DFT results

## an N vacancy with added Cl near the interface of Si3N4 on the polar faces of Al0.25Ga0.75N, 1.2 Å into the amorphous Si3N4 from interface 1, the metal face, (0001), of Al0.25Ga0.75N against Si3N4
HSE06 hybrid DFT results
remark: one site in one model; a metastable level; this method missed its lab check
transition level above valence band of Al0.25Ga0.75N (+2/+1): 3.47 eV

## H_i near the SiO2/Al0.25Ga0.75N interfaces (polar faces of Al0.25Ga0.75N), 3.4 Å into the Al0.25Ga0.75N from interface 1, the metal face, (0001), of Al0.25Ga0.75N against SiO2, bonded to 1 N at charge +1, bonded to 2 Al + 1 Ga at charge -1
HSE06 hybrid DFT results
remark: one site in one model; its depth differs with its charge; this method missed its lab check
transition level above valence band of Al0.25Ga0.75N (+1/-1): 2.80 eV
transition level below conduction band of Al0.25Ga0.75N (+1/-1): 0.92 eV
transition level above valence band of amorphous SiO2 (+1/-1): 3.73 eV
transition level below conduction band of amorphous SiO2 (+1/-1): 3.74 eV